| Formula | Symmetry | Theory | Remark | Result |
|---|---|---|---|---|
| BaBiO<sub>2</sub>(NO<sub>3</sub>) | Cm, monoclinic | r²SCAN | signs depend on the cell's orientation | d<sub>32</sub> (SHG) -2.81 pm/V; d<sub>11</sub> (SHG) 2.76 pm/V; d<sub>12</sub> (SHG) 2.43 pm/V; d<sub>13</sub> (SHG) -0.65 pm/V; d<sub>33</sub> (SHG) -0.65 pm/V; d<sub>31</sub> (SHG) -0.38 pm/V |
| Ba<sub>3</sub>Fe<sub>2</sub>TiO<sub>9</sub> | P6<sub>3</sub>mc, hexagonal | r²SCAN+U and HSE06 | - | maximum thickness-shear-mode (TSM) coupling coefficient k² 0.7 %; highest transverse thin-film piezoelectric coefficient e<sub>31</sub>,f 0.44 C m⁻²; max. energy harvesting FoM 0.7 GPa |
| HoSI | Pmmn | r²SCAN and r²SCAN+rVV10 | - | highest polar longitudinal optical phonon frequency 339 cm-1 |
| Sm<sub>2</sub>SCl<sub>4</sub> | C2/c, monoclinic | r²SCAN | - | linear strain along a (%) per 1% increase in volume 0.45; relative change in lattice constant b (%) for a volume expansion of 1% 0.38; percentage lattice strain Δc/c at 1% volume dilatation 0.17 |